Calculated properties

formula	symmetry	theory	result
orthorhombic MgPd$_{2}$Sr$_{2}$	Fdd2, #43	DFT-r2SCAN	V$_{zz}$(Sr) 5.52 ×10²¹ V/m²; η$_{Q}$(Sr) 0.61; Sr quadrupolar coupling constant C$_{Q}$ (absolute value) 40.7 MHz; max. NQR freq. (Sr) 6.57 MHz; V$_{zz}$(Mg) -1.91 ×10²¹ V/m²; η$_{Q}$(Mg) 0.16
Li2Zn(CO3)2	R-3	DFT-r2SCAN	V$_{zz}$(Li) 0.059 ×10²¹ V/m²; η$_{Q}$(Li) 0.00; Li quadrupolar coupling constant C$_{Q}$ (absolute value) 0.057 MHz; max. NQR freq. (Li) 0.028 MHz; V$_{zz}$(Zn) -1.46 ×10²¹ V/m²; η$_{Q}$(Zn) 0.00
tetragonal MoNbO$_{6}$Sn	P4$_{2}$nm, #102	r2SCAN+U	V$_{zz}$(Mo) -3.82 ×10²¹ V/m²; η$_{Q}$(Mo) 0.95; Mo quadrupolar coupling constant C$_{Q}$ (absolute value) 2.03 MHz; max. NQR freq. (Mo) 0.541 MHz
orthorhombic Hf$_{4}$Sc$_{3}$Zr	Pmm2, #25	DFT-r2SCAN	V$_{zz}$(Zr) -6.14 ×10²¹ V/m²; η$_{Q}$(Zr) 0.06; Zr quadrupolar coupling constant C$_{Q}$ (absolute value) 26.1 MHz; max. NQR freq. (Zr) 7.84 MHz
trigonal Cs$_{2}$H$_{6}$MnRh	P$\bar{3}$m1, #164	DFT-r2SCAN	V$_{zz}$(Cs) 7.39 ×10²¹ V/m²; η$_{Q}$(Cs) 0.13; Cs quadrupolar coupling constant C$_{Q}$ (absolute value) 0.613 MHz; max. NQR freq. (Cs) 0.131 MHz; V$_{zz}$(Mn) -10.4 ×10²¹ V/m²; η$_{Q}$(Mn) 0.02
monoclinic KRbS$_{2}$SeSi	C2/m, #12	r2SCAN+rVV10	V$_{zz}$(Rb) 2.44 ×10²¹ V/m²; η$_{Q}$(Rb) 0.04; Rb quadrupolar coupling constant C$_{Q}$ (absolute value) 7.88 MHz; max. NQR freq. (Rb) 3.94 MHz; V$_{zz}$(K) 1.26 ×10²¹ V/m²; η$_{Q}$(K) 0.08
rhombohedral Bi$_{3}$Mg$_{2}$Nb$_{3}$O$_{14}$	R$\bar{3}$m, #166	DFT-r2SCAN	V$_{zz}$(Bi) 27.1 ×10²¹ V/m²; η$_{Q}$(Bi) 0.93; Bi quadrupolar coupling constant C$_{Q}$ (absolute value) 277 MHz; max. NQR freq. (Bi) 42.7 MHz; V$_{zz}$(Nb) -10.2 ×10²¹ V/m²; η$_{Q}$(Nb) 0.89
orthorhombic Co$_{3}$Rh$_{3}$V$_{2}$	Pmmm, #47	DFT-r2SCAN	V$_{zz}$(V) 0.48 ×10²¹ V/m²; η$_{Q}$(V) 0.02; V quadrupolar coupling constant C$_{Q}$ (absolute value) 0.602 MHz; max. NQR freq. (V) 0.129 MHz
KFeSe2	C2/c	r2SCAN+rVV10	V$_{zz}$(Se) -10.8 ×10²¹ V/m²; η$_{Q}$(Se) 0.46
monoclinic NaO$_{6}$PbTi$_{2}$	C2/c, #15	DFT-r2SCAN	V$_{zz}$(Ti) 2.52 ×10²¹ V/m²; η$_{Q}$(Ti) 0.87; Ti quadrupolar coupling constant C$_{Q}$ (absolute value) 15.1 MHz; max. NQR freq. (Ti) 2.97 MHz
cubic BrCeCu$_{6}$O$_{8}$	Fm$\bar{3}$m, #225	DFT-r2SCAN	V$_{zz}$(Cu) -6.29 ×10²¹ V/m²; η$_{Q}$(Cu) 0.03; Cu quadrupolar coupling constant C$_{Q}$ (absolute value) 33.4 MHz; max. NQR freq. (Cu) 16.7 MHz; V$_{zz}$(O) -9.59 ×10²¹ V/m²; η$_{Q}$(O) 0.14
monoclinic GaNSr$_{2}$Zn	P2$_{1}$/m, #11	DFT-r2SCAN	V$_{zz}$(Zn) -14.4 ×10²¹ V/m²; η$_{Q}$(Zn) 0.51; Zn quadrupolar coupling constant C$_{Q}$ (absolute value) 42.4 MHz; max. NQR freq. (Zn) 12.2 MHz; V$_{zz}$(Ga) -11.3 ×10²¹ V/m²; η$_{Q}$(Ga) 0.19